Calculated properties

amorphous phase of InGaZnO4 (270 K/ps quench), O atom (of a hydroxyl; neighbours Ga at 1.91 Å (which has 3 O), In at 2.31 Å (6 O), In at 2.44 Å (5 O); H at 1.016 Å; 1.02 Å from the defect) at interstitial H (charge -1; as a hydroxyl; nearest metals Ga at 2.3 Å, Ga at 2.6 Å, In at 2.9 Å, Ga at 2.9 Å and Zn at 3.0 Å) by HSE06 ΔSCF on r²SCAN geometries (remark: a learned potential made the glass; metals trap two of the electrons, and in HSE06 such forms are almost never as stable as charge +1; includes a lasting rearrangement of the glass; without the cell's charged background, about 0.2 eV higher per unit of positive charge) -> O 1s binding energy relative to the average for oxygen in the defect-free film 1.02 eV